Simulation summary

r2SCAN meta-GGA predicts that the (010) surface plane of ordered Cd₀.₈Hg₀.₂S [Imm2, No. 44] (film thickness 10.3 Å) has a CBM depth below vacuum of 4.53 eV. PET-OMAD-S (machine-learned potential) predicts that Cu2RuPtZn [C2] has a volume of 13.0 Å3/atom. HSE06 hybrid DFT gives a (100)-oriented slab of Rh₂CoSe₆ (approximately 9 Å thick, indexed in the unit cell of the ordered structure) (remark: doubtful: the average over energy may be far from the value at the Fermi level itself, and can even change the other way) a density of states within about 0.2 eV of the Fermi energy of 0.559 states/eV per atom. r2SCAN meta-GGA predicts that Cu substituting for Mn in KMnF3 [I4/mcm] (1 in 8) has a total magnetic moment per cell of 4 μ_B and a maximum spin magnetic moment on a single atom of 4.365 μ_B. DFT (PBEsol) gives NbZn [P4/nmm, No. 129] a density of states within about 0.4 eV of the Fermi energy of 0.830 states/eV per atom, an elastic modulus C11 of 167.2 GPa, an elastic modulus C12 of 145.3 GPa, an elastic modulus C13 of 85.86 GPa, an elastic modulus C33 of 219.6 GPa and an elastic modulus C44 of -1.65 GPa. DFT (PBEsol) gives BaZrP2 [R-3m] an elastic modulus C13 of 56.28 GPa, an elastic modulus C33 of 153.4 GPa, an elastic modulus C44 of 62.96 GPa, a Poisson's ratio (Hill) of 0.256, a polycrystalline P-wave velocity of 5.189 km/s and a speed of sound (shear waves, polycrystal) of 2.972 km/s. r2SCAN meta-GGA predicts that neutral Ag on the Au site (next to 6 Ba and 1 Pd) in Ba₆PdAu₂Ag [R3, No. 146] (30-site supercell, all Δμ = 0 relative to the elemental phases) (remark: doubtful: it includes the strain energy of another functional's geometry) has a formation enthalpy of 1.24 eV. SCAN+rVV10 gives a nanosheet of Hf₂TaS₄Se₂ [C2/m, No. 12] (2-layer slab) a density of states within about 0.2 eV of the Fermi energy of 0.330 states/eV per atom. DFT-LDA gives the (110) surface plane of RhCoZnAl [F4̄3m, No. 216] (film thickness 8.2 Å) (remark: doubtful: it includes the strain energy of another functional's geometry) a surface formation energy of 2.67 J/m². HISS gives the (001) surface of scheelite LuNbO4 [I41/a] (5.4 Å film) a VBM depth below vacuum of 9.13 eV. vdW-DF-cx predicts that the (100) surface plane of Y₂Rh₂Zn [Immm, No. 71] (film thickness 10.2 Å) (remark: doubtful) has a density of states within about 0.2 eV of the Fermi energy of 0.542 states/eV per atom. HSE06 hybrid DFT gives Pt₃Cu [R3̄m, No. 166] a density of states within about 0.2 eV of the Fermi energy of 0.745 states/eV per atom and a mean Fermi velocity ⟨vF⟩ of 5.914 10⁵ m/s.